DFT results

compound; symmetry; theory; remark; total magnetic moment per atom [μ_B/atom]
Hg1 Na2 Sb2 Sr1; Pmc21; r2SCAN+rVV10; -; 0.00
Cl4 Ga1 Li1; P21/c; r2SCAN+rVV10; -; 0.00
F11 H1 Hf3; Iba2; r²SCAN; -; 0.00
Br1 H1 Sc1; R-3m; r2SCAN+rVV10; -; 0.00
Cs1 Na2 Sb1; Pmmn; r2SCAN+rVV10; -; 0.00
Ru1 Sn1 Th1; P4/nmm; r²SCAN; -; 0.00
Y2WRuB4; P21/m; r²SCAN; -; 0.00
Er1 Ga1 Sr1; Pnma; r²SCAN; 4f moments left out; 0.00
B2 O6 Zn1 Zr1; R-3; r2SCAN+rVV10; -; 0.00
As1 Cs2 F6 K1; Fm-3m; r2SCAN+rVV10; -; 0.00
Al5 Sb3 Te2; P3m1; r2SCAN+rVV10; -; 0.00
Cs1 Mg1 O4 V1; R3; r2SCAN+rVV10; -; 0.00
SrCO3; R3m; r2SCAN+rVV10; -; 0.00
Bi1 Li5 O5; C2/m; HSE; -; 0.00
Cl2 Ga1 H1; C2/c; r2SCAN+D4; -; 0.00
Pt1 S1 Sb1; P213; r²SCAN; -; 0.00